r²SCAN+rVV10 run on MgSb₄Se₇ in P3̄m1 finished: effective mass of conduction electrons within the a–b plane = 0.18 m_0, electron effective mass along the c axis = 0.62 m_0
DFT-r2SCAN run on Au₃Pd₇Sc₂ in Fmmm finished: electronic density of states N(E_F) with SO coupling = 0.32 per eV per atom
r²SCAN+rVV10 run on Sn₄Sb₃Te in Cmmm finished: electronic density of states N(E_F) with SO coupling = 0.41 per eV per atom
DFT-r2SCAN run on Rb2Mg(SeO4)2·6H2O in P21/c finished: E above hull = 0.0 meV atom⁻¹, crystal binding energy relative to isolated atoms = 3.74 eV/atom, theoretical density = 2.71 g/cm^3
DFT-r2SCAN run on RuO2 in P42/mnm finished: unscreened Drude plasma energy = 2.82 eV, position of the lowest plasmon resonance = 10.51 eV, Q_LSP (−ε′/ε″) at 633 nm = 0.07, opaque-surface solar absorptance α_sol = 57 %, T_vis of a 10 nm film = 54 %, spectral width of the hyperbolic regime = 0.00 eV [experimental value: plasma energy 5.22 eV (Drude term of Drude-Lorentz fit, bulk)]
DFT-r2SCAN run on Cu₃Ni in Cmmm finished: Ni magnetic moment = 0.40 Bohr magnetons
DFT-r2SCAN run on ScMoB4 in P6/mmm finished: heat of formation = -0.70 eV/atom
DFT-HSE06 run on TaP₂O₇ in P2₁ finished: calculated direct band gap = 1.74 eV